## monoclinic Ni$_{2}$Se$_{3}$S in C2/m, no. 12, C2/m configuration, 29% heteroatomic pairs
rev-vdW-DF2 results
average volume per atom: 17.2 Å^3/atom

## cubic ZrPt$_{7}$ in Fm$\bar{3}$m, no. 225, -1.5% [111] uniaxial strain
r2SCAN meta-GGA results
average volume per atom: 15.8 Å^3/atom